Sn3Ge7Si6 (space group Cm), neutral missing tin atom (site 2 of 3), 32 atoms per supercell by r²SCAN -> density of states within about 0.4 eV of the Fermi energy 0.161 states/eV per atom
YRh3P (space group I4mm), neutral phosphorus self-interstitial, 25 atoms per supercell by r2SCAN+rVV10+SOC -> density of states within about 0.4 eV of the Fermi energy 0.472 states/eV per atom
SrAg2S2 (0001) surface (space group P-3m1), 6.9 Å slab by HSE -> calculated E_g 1.99 eV
V4AuCuC2 (space group P-6m2), (11-20) surface, 4.3 Å film by r²SCAN -> mean nearest-neighbour distance 2.105 Å, z_max − z_min of the slab's atomic positions 3.036 Å, separation of the closest pair of atoms 1.946 Å
SrAgBi (space group P4/nmm) by r²SCAN -> calculated E_g 0.00 eV
Y2TaPt9 (space group P4/mmm), neutral missing platinum atom (site 2 of 4), 24 atoms per supercell by r²SCAN -> density of states within about 0.4 eV of the Fermi energy 0.362 states/eV per atom
CaH4SeO6 (space group C2/c), neutral missing oxygen atom (next to 2 H), 24 atoms per supercell by WC -> calculated maximum gap around the Fermi energy 4.557 eV, calculated electronic gap between occupied and empty levels 4.557 eV
Ce2Pt5RhB2 (space group I4/mmm) by GGA-PBEsol -> largest local magnetic moment (spin contribution) 0.550 μB
MgCdSeTe (space group R3m) by GGA-PBEsol -> B_0 42 GPa
Ba2CuTeO6 (space group I4/mmm), substitutional selenium on the tellurium site, 1 in every 4 substituted by HSE -> calculated maximum gap around the Fermi energy 1.827 eV, calculated electronic gap between occupied and empty levels 1.827 eV, net μ_spin per cell 4 μB, largest local magnetic moment (spin contribution) 0.787 μB
Na2Sb2SeS3 (space group Pm) by CAM-B3LYP -> calculated E_g 4.00 eV
Fe4Co3Pd (100) surface (space group I4/mmm), 9.6 Å slab by HSE -> density of states within about 0.2 eV of the Fermi energy 0.251 states/eV per atom, near-E_F spin polarization 9.26 %, largest local magnetic moment (spin contribution) 3.415 μB
Nb4AsP3 (space group Pmm2), substitutional molybdenum on the niobium site (site 1 of 6), 1 in every 16 substituted by BLYP (remark: doubtful: it includes the strain energy of another functional's geometry) -> ΔE_sub 0.75 eV
NiCuSn2 (space group P-3m1), substitutional lead on the tin site, 1 in every 18 substituted by GGA-PBEsol -> density of states within about 0.4 eV of the Fermi energy 0.411 states/eV per atom
CaPdAu (space group C2/m), neutral Au-on-Ca antisite, 36-atom cell by r2SCAN+D3(BJ) -> density of states within about 0.4 eV of the Fermi energy 0.330 states/eV per atom
MgLa2IrO6 (010) surface (space group P21/c), 11.2 Å slab by HSE -> calculated E_g 1.45 eV
GdLuTi4Ir4 (space group Cmmm) by r²SCAN -> density of states within about 0.4 eV of the Fermi energy 0.797 states/eV per atom, near-E_F spin polarization 2.49 %, arithmetic mean of the Voigt and Reuss shear moduli 35.98 GPa, Young's modulus (Voigt–Reuss–Hill average) 100.3 GPa, ω_max(Γ) of the simulation cell 349.2 cm^-1, largest local magnetic moment (spin contribution) 7.320 μB
Cs4RhO4 (space group I4/m) by HSE (remark: not the ground state) -> net magnetization 0.33 Bohr magnetons per atom
Pd2Se3, 2D form by HLE16 -> conduction band minimum below the vacuum level 5.85 eV
Ta3Mo13 (space group Amm2), substitutional scandium on the tantalum site (site 1 of 2), 1 in every 6 substituted by GGA-PBEsol (remark: doubtful) -> ΔE_sub 0.77 eV
TiMoC (space group R3m) by PET-OMat-S (machine-learned potential) (remark: doubtful: the cell is unstable against strain in DFT) -> c44 20.78 GPa, VRH Poisson's ratio 0.388, longitudinal wave velocity of the polycrystalline aggregate 6.314 km/s, polycrystalline shear wave velocity 2.699 km/s, θ_D from elastic constants 388.7 K
AgCd2AlSe4 (space group I-42m) by GGA-PBEsol -> lowest zone-center optical phonon frequency (negative if imaginary) 32.95 cm^-1
Ca2Ni3CuGa4 (space group P-4m2), neutral copper-on-nickel antisite defect (5-fold site), 30-site supercell, all Δμ = 0 relative to the elemental phases by PET-OMat-S (machine-learned potential) -> formation energy E_f 0.35 eV
MgCu5 (space group R32), (10-10) surface, 5.2 Å film by r2SCAN+rVV10 -> density of states within about 0.2 eV of the Fermi energy 0.401 states/eV per atom
Ba2CdH6 (space group I4/mmm), substitutional zinc on the cadmium site, 1 in every 5 substituted by r²SCAN -> ΔE_sub -0.43 eV
Mn3Ga (space group Pm-3m) by SOGGA -> calculated E_g 0.00 eV [measured: Mn3Ga (tetragonal DO22, I4/mmm): band gap = 0 eV (a metal, no gap)]
SrPtAl2 (space group R-3m) by TASK -> density of states within about 0.4 eV of the Fermi energy 0.573 states/eV per atom
Mg2Pd3Zn4 (space group C2/m) by MACE-MPA-0 (machine-learned potential) -> average volume per atom 15.4 Å³ per atom
ScTaNi4Ga2 (space group Amm2) by r²SCAN -> lattice parameter a 7.890 Å, b-axis lattice constant 4.015 Å, cell parameter along the c axis 6.954 Å, D_calc 9.048 g/cm³, mean nearest-neighbour distance 2.461 Å, mean interatomic distance between tantalum and its 8 nearest neighbouring atoms 2.603 Å
MoRh5Ga4 (space group P4/mmm) by r²SCAN -> density of states within about 0.2 eV of the Fermi energy 0.444 states/eV per atom
Zr4PtSi (space group P4/mcc), neutral platinum-on-zirconium antisite defect, 24 atoms per supercell by HSE -> density of states within about 0.4 eV of the Fermi energy 0.664 states/eV per atom
TaIrSi (space group Pnma), substitutional vanadium on the tantalum site, 1 in every 8 substituted by HSE -> ΔE_sub 0.66 eV